adsorbed CH3 on the silicon-terminated (111) surface of NiSi2 already bearing 1.7 PF3 per square nanometer (1.15 nm² cell) was studied in rev-vdW-DF2 (remark: an adsorbed state may be short-lived), where its shortest bond from adsorbate C to surface Si equals 1.89 Å and its C-H bond length within the adsorbate equals 1.10 Å.